crystal & space group & case & functional & remark & electron effective mass [m_e] \\
\hline
K2CaBr4 & C2/m & - & r²SCAN & doubtful & 0.39 \\
LiTaO2 & P63/mmc & - & TASK & - & 1.44 \\
chalcopyrite CdSiAs$_{2}$ & - & - & HISS & - & 0.09 \\
In$_{2}$AlAs$_{3}$ & #36 & - & HSE & - & 0.07 \\
Sn$_{3}$Zn$_{4}$GeN$_{8}$ & #1 & - & r²SCAN & - & 0.10 \\
Ba$_{5}$Se$_{2}$S$_{2}$Te & #8 & - & r²SCAN & doubtful & 0.43 \\
Sn$_{2}$SrSe$_{3}$ & #26 & - & MS1 & - & 0.17 \\
ZnCdMg$_{3}$S$_{3}$Se$_{2}$ & #8 & - & DFT-LDA & - & 0.17 \\
CsNa2F3 & Immm & - & r²SCAN & - & 0.52 \\
GaAl$_{3}$InSb$_{5}$ & #8 & - & r²SCAN+D4 & - & 0.16 \\
InCdRbI$_{4}$Br$_{2}$ & #5 & - & DFT-LDA & doubtful: it relaxed to a cell whose proportions differ from the given one's by over 8% & 0.44 \\
NbTaLu$_{2}$O$_{8}$ & #3 & - & r²SCAN & doubtful & 4.45 \\
AuLiH$_{2}$ & #166 & - & optB86b-vdW & - & 0.10 \\
Ag$_{2}$BeSiSe$_{4}$ & #82 & - & LAK & - & 0.19 \\
CsAsH$_{2}$ & #8 & - & GGA-PBEsol & - & 0.47 \\
Sn$_{2}$SrRb$_{2}$Se$_{4}$ & #12 & - & GGA-PBEsol & - & 0.30 \\
At$_{2}$Br & #5 & - & DFT-LDA & - & 0.51 \\
MnTiO$_{4}$ & #13 & - & r²SCAN & not the ground state & 1.02 \\
Cd$_{5}$Zn$_{3}$SeTe$_{7}$ & #25 & - & DFT-LDA & - & 0.05 \\
AgRbI$_{2}$ & #119 & - & r²SCAN+SOC & - & 0.27 \\
NiPt$_{3}$O$_{8}$ & #166 & atomically thin sheet, layer count 2 & GGA-PBEsol & - & 2.38 \\
Bi$_{2}$PoSe$_{2}$ & #160 & - & HISS & - & 0.13 \\
Ta5VN10 & Amm2 & - & GGA-PBEsol & doubtful: the gap is so narrow that the bands may be inverted & 0.44 \\
BiAgF$_{4}$ & #123 & - & r²SCAN & - & 0.50 \\